Calculated properties

We ran DFT-HSE06 on LiScZrCoCu2Al3 (Pm) and found that its volume is 15.8 Å³/atom.